First-principles data

## enargite-type copper thiophosphate
r2SCAN results
energy separation to the next conduction band at the CBM: 0.13 eV
smallest separation ΔE_min to the next band for near-edge hole states: 0.00 eV
m_h* along the lightest direction: 0.77 m_e
largest principal effective mass of holes: 1.39 m_e
abs(E_v↑ − E_v↓): 0.00 eV
splitting between the top two valence bands at the VBM: 0.43 eV

## AlN2Y (Pmc2_1)
r2SCAN results
formation energy per atom: -1.56 eV/atom

## GaNd2Te (Cmcm)
r2SCAN results
energy cost of the most favourable interchange of two atoms of different species: 0.56 eV

## CoFe5Ge6 (P2/m)
r2SCAN results
modulus of rigidity: 73 GPa
modulus of elasticity: 183 GPa